Calculated properties

Calculations on the reaction Mo(CH2CHCH2)Cp(CO)2* → Mo(cyclo[CCHCHCHCH])(CH2CHCH2)(CO)2* + H* on Mo(110) precovered with 11.4 H per nm² (1.75 nm² cell) with harmonic transition-state theory on r²SCAN+rVV10//rev-vdW-DF2 (remark: the same calculation in rev-vdW-DF2 missed its lab check on clean surfaces' barriers; an adsorbed state may be short-lived; may be too fast, as any rise to the separated fragments isn't counted) yield a log10(k1/s⁻¹), forward step, T = 200 °C of -6.5, a log10(k1/s⁻¹), forward step, T = 300 °C of -3.1 and a log10(k1/s⁻¹), forward step, T = 400 °C of -0.8.
Calculations on the surface step AlH2(N(CH3)3)* → AlH(N(CH3)3)* + H* on the Ru(0001) surface with harmonic transition-state theory on rev-vdW-DF2 (remark: this method missed its lab check on barriers) yield a log10(k1/s⁻¹), forward step, T = 200 °C of 12.8, a log10(k1/s⁻¹), forward step, T = 300 °C of 13.0, a log10(k1/s⁻¹), forward step, T = 400 °C of 13.1 and a lg(k_rev/s⁻¹) at 300 °C, site-normalised, unit coverages of 12.4.